Calculated properties

* product complex for the gas-phase silylation reaction HfI4 + Si2Cl6 → Hf(SiCl3)I3 + SiCl3I, singlet: ωB97M-V//ωB97X-D3(BJ) (remark: not checked against measurements) relative enthalpy at 298 K (vs. separated reactants) 72.8 kJ mol⁻¹
* reactant complex of the gas-phase abstraction Al(CH3CH(CH3)O)(CH3)2 + Br → Al(CH3C(CH3)O)(CH3)2 + HBr, doublet: PW6B95-D3(BJ)//ωB97X-D3(BJ) (remark: not checked against measurements) relative enthalpy at 298 K (vs. separated reactants) -130.3 kJ mol⁻¹
* pre-reaction complex of the gas-phase ligand exchange ReF6 + AlCl3 → ReClF5 + AlCl2F, doublet: r2SCAN-D4//ωB97X-D3(BJ) (remark: not checked against measurements; strong spin-orbit coupling is left out) relative enthalpy at 298 K (vs. separated reactants) -45.8 kJ mol⁻¹
* reactant complex of the gas-phase abstraction Rh(MeCp)(chd) + Cl → Rh(cyclo[CH2CHCHCHCHCH])(MeCp) + HCl, doublet; chd: 1,3-cyclohexadiene: ωB97M-V//ωB97X-D3(BJ) (remark: not checked against measurements) relative enthalpy at 298 K (vs. separated reactants) -183.7 kJ mol⁻¹
* the reactant complex of the gas-phase protolysis Si(OCH3)3(OH) + H2O → Si(OCH3)2(OH)2 + CH3OH, singlet: r2SCAN-D4//ωB97X-D3(BJ) (remark: not checked against measurements) relative enthalpy at 298 K (vs. separated reactants) -33.1 kJ mol⁻¹
* reactant complex of the gas-phase ligand exchange SiH2I2 + Al(N(CH3)2)3 → SiHI2N(CH3)2 + AlH(N(CH3)2)2, singlet: PW6B95-D3(BJ)//ωB97X-D3(BJ) (remark: not checked against measurements) relative enthalpy at 298 K (vs. separated reactants) -50.8 kJ mol⁻¹
* pre-reaction complex of the gas-phase protolysis InCl3 + H2O2 → In(OOH)Cl2 + HCl, singlet: r2SCAN-D4//ωB97X-D3(BJ) (remark: not checked against measurements) relative enthalpy at 298 K (vs. separated reactants) -76.6 kJ mol⁻¹
* intermediate species in the vapor-phase ligand exchange of MoH(O)2Cl with BH3 producing MoH2(O)2 and BH2Cl, singlet, with both the old and the new bonds: PBE0-D3(BJ)//ωB97X-D3(BJ) (remark: not checked against measurements) relative enthalpy at 298 K (vs. separated reactants) -85.6 kJ mol⁻¹
* pre-reaction complex of the gas-phase protolysis Ru(OH)F4 + H2O → Ru(OH)2F3 + HF, quartet: ωB97M-V//ωB97X-D3(BJ) (remark: not checked against measurements) relative enthalpy at 298 K (vs. separated reactants) -118.3 kJ mol⁻¹
* product complex of the gas-phase protolysis Ta((CH3)3CN)(N(CH3)2)3 + (CH3)3CNH2 → Ta((CH3)3CNH)((CH3)3CN)(N(CH3)2)2 + HN(CH3)2, singlet: PBE0-D3(BJ)//ωB97X-D3(BJ) (remark: not checked against measurements) relative enthalpy at 298 K (vs. separated reactants) -32.6 kJ mol⁻¹
* the reactant complex of the gas-phase protolysis W(OH)2Br3 + H2O → W(OH)3Br2 + HBr, doublet: PW6B95-D3(BJ)//ωB97X-D3(BJ) (remark: not checked against measurements; strong spin-orbit coupling is left out) relative enthalpy at 298 K (vs. separated reactants) -67.5 kJ mol⁻¹
* reactant complex of the gas-phase protolysis Rh(EtCp)(CO)2 + HCOOH → Rh(HCOO)(CO)2 + EtCpH, singlet; EtCpH: 1-ethylcyclopentadiene: PW6B95-D3(BJ)//ωB97X-D3(BJ) (remark: not checked against measurements) relative enthalpy at 298 K (vs. separated reactants) -27.5 kJ mol⁻¹
* product complex of the gas-phase abstraction Rh(MeCp)(chd) + O → Rh(cyclo[CH2CHCHCHCHCH])(MeCp) + OH, triplet; chd: 1,3-cyclohexadiene: PBE0-D3(BJ)//ωB97X-D3(BJ) (remark: not checked against measurements) relative enthalpy at 298 K (vs. separated reactants) -254.5 kJ mol⁻¹
* intermediate on the gas-phase reaction path from Si(OCH3)3(CH2CH2CH3) + Si(OH)(OSiH3)3 to Si(OH)(OCH3)2(CH2CH2CH3) + Si(OCH3)(OSiH3)3, singlet, with both the old and the new bonds; second reactant: a molecular model of a lone silanol; surface modeled: silica: PW6B95-D3(BJ)//ωB97X-D3(BJ) (remark: not checked against measurements) relative enthalpy at 298 K (vs. separated reactants) 31.6 kJ mol⁻¹
* reactant complex of the gas-phase ligand exchange Sc(Me-amd)Cp2 + AlH3 → ScHCp2 + AlH2(Me-amd), singlet; Me-amd: N,N'-dimethylacetamidinate: ωB97M-V//ωB97X-D3(BJ) (remark: not checked against measurements) relative enthalpy at 298 K (vs. separated reactants) -107.3 kJ mol⁻¹
* pre-reaction complex of the gas-phase protolysis Al(CH3)3 + CH3C(O)OH → Al(CH3C(O)O)(CH3)2 + CH4, singlet: PW6B95-D3(BJ)//ωB97X-D3(BJ) (remark: not checked against measurements) relative enthalpy at 298 K (vs. separated reactants) -87.4 kJ mol⁻¹
* product complex of the gas-phase ligand exchange Ti(CH3CH(CH3)O)4 + Si2H6 → TiH(CH3CH(CH3)O)3 + CH3CH(CH3)OSiH2SiH3, singlet: ωB97M-V//ωB97X-D3(BJ) (remark: not checked against measurements) relative enthalpy at 298 K (vs. separated reactants) 18.9 kJ mol⁻¹
* pre-reaction complex of the gas-phase ligand exchange WH3F3 + BH3 → WH4F2 + BH2F, singlet: ωB97M-V//ωB97X-D3(BJ) (remark: not checked against measurements) relative enthalpy at 298 K (vs. separated reactants) -91.8 kJ mol⁻¹
* the product complex of the gas-phase ligand exchange In(CH3)3 + BBr3 → In(CH3)2Br + BBr2CH3, singlet: ωB97M-V//ωB97X-D3(BJ) (remark: not checked against measurements) relative enthalpy at 298 K (vs. separated reactants) -177.2 kJ mol⁻¹
* pre-reaction complex of the gas-phase protolysis AlCl2F + HF → AlClF2 + HCl, singlet: PW6B95-D3(BJ)//ωB97X-D3(BJ) (remark: not checked against measurements) relative enthalpy at 298 K (vs. separated reactants) -58.4 kJ mol⁻¹
* the product complex of the gas-phase ligand exchange ReCl5 + BH3 → ReHCl4 + BH2Cl, triplet: ωB97M-V//ωB97X-D3(BJ) (remark: not checked against measurements; strong spin-orbit coupling is left out) relative enthalpy at 298 K (vs. separated reactants) -118.1 kJ mol⁻¹
* the reactant complex of the gas-phase silylation Ni(dmap)2 + SiH2Cl2 → Ni(SiHCl2)(dmap) + Hdmap, singlet; Hdmap: 1-dimethylamino-2-propanol, dmap: 1-dimethylamino-2-propoxide: ωB97M-V//ωB97X-D3(BJ) (remark: not checked against measurements; spin-contaminated) relative enthalpy at 298 K (vs. separated reactants) -45.7 kJ mol⁻¹
* reactant complex of the gas-phase oxidative addition IrCp(CO) + Cl2 → IrCpCl2(CO), triplet: PBE0-D3(BJ)//ωB97X-D3(BJ) (remark: not checked against measurements; strong spin-orbit coupling is left out) relative enthalpy at 298 K (vs. separated reactants) -4.0 kJ mol⁻¹
* the reactant complex of the gas-phase ligand exchange Mo((CH3)3CN)2Cl2 + BH3 → MoH((CH3)3CN)2Cl + BH2Cl, singlet: PW6B95-D3(BJ)//ωB97X-D3(BJ) (remark: not checked against measurements) relative enthalpy at 298 K (vs. separated reactants) -132.2 kJ mol⁻¹